DFT results

We ran r2SCAN+U+rVV10 on monoclinic Cr$_{2}$FeNO$_{10}$ [C2/m] (remark: elastically unstable) and found that its density is 3.19 g/cm³.

When tetragonal Au$_{2}$InSr$_{2}$ [P4/mbm] is calculated with DFT-r2SCAN (remark: elastically unstable), the density is 8.16 g/cm³.

When MgMn3F8 [Pm-3m] is calculated with r2SCAN+U, the density is 4.23 g/cm³.

We ran DFT-r2SCAN on SrZrPd2Sb2 [P-3m1] (remark: elastically unstable) and found that its density is 7.43 g/cm³.